Calculations on EuSiN₂ in P3m1, no. 156 with GGA-PBEsol yield a net moment of 1.74 μB per atom.
Calculations on RbLiMnO₂ in C2/m, no. 12 with r²SCAN yield a net moment of 0.00 μB per atom.